DFT results

crystal & symmetry & system & theory & remark & result \\
\hline
Nb-Pt-Ni compound Nb₂PtNi₃ & No. 25 & - & SCAN & - & DOS near E_F (about ±0.2 eV) 0.665 states/eV per atom \\
Sr₆TeS₄Se & No. 12 & P = 1.5 GPa & HSE & doubtful & CBM effective mass 0.39 m_0 \\
AuPF6 & C2/c & - & mTASK & - & CBM effective mass 1.34 m_0 \\
O & C2/m & at 6 GPa & r2SCAN+D3(BJ) & doubtful & harmonic average of the effective mass of holes over crystal directions 1.973 m_0 \\
Ta₄ReTe₁₀ (tantalum rhenium telluride) & No. 8 & - & optPBE-vdW & - & DOS near E_F (about ±0.4 eV) 0.526 states/eV per atom \\
Cr3Pt2Pd5 & P4/mmm & - & PBEsol+DMFT & - & max. long-lived d moment (PM state) 3.673 μ_B; largest instantaneous d-shell magnetic moment 3.882 μ_B \\
SrPt₂PbGe (strontium platinum lead germanide) & No. 129 & - & HSE12s+SOC & - & theoretical bandgap energy 0.00 eV \\
ordered InBr₀.₅I₀.₅ & - & atomically thin sheet & PBEsol+D3(BJ)+U & doubtful & E_vac − E_VBM 5.31 eV \\